r²SCAN+rVV10 with HSE06 band edges run on C₉H₇AgN₂ (P2₁, no. 4), V_C center, 2a site at x = 0.43, y = 0.62, z = 0.99, in equilibrium with the competing phases the host would decompose into finished: formation energy with Fermi level in mid gap = 0.71 eV
r²SCAN with HSE06 band edges run on SnSr₂ (Pnma, no. 62), V_Sn center, growth conditions giving the lowest defect formation energy (remark: further charges may be stable) finished: formation energy with Fermi level in mid gap = 0.50 eV
r²SCAN with HSE06 band edges run on half-Heusler RhZrSb, As_Sb center, growth conditions giving the lowest defect formation energy finished: formation energy with Fermi level in mid gap = 0.22 eV
r²SCAN+rVV10 with HSE06 band edges run on BiSb₇Te₁₂ (C2/m, no. 12), F_Te center, 8j position, fractional coordinates 0.03, 0.38, 0.35, at the defect's most favourable allowed chemical potentials finished: formation energy with Fermi level in mid gap = 1.25 eV